Computed values

* L12 TiAl3 (Pm-3m, #221): SCAN ΔHf -0.40 eV/atom; vs experiment: TiAl3 (I4/mmm): formation enthalpy -145.6 kJ/mol (300 K)
* SrCu6F8 (R-3, #148): LAK (remark: doubtful: it includes the strain energy of another functional's geometry) ΔHf -1.93 eV/atom
* FeRh2In (Pm-3m, #221): PET-OMat-S (machine-learned potential) ΔHf -0.21 eV/atom
* Li3AuTe2 (I4_132, #214): SevenNet-0 (machine-learned potential) ΔHf -0.78 eV/atom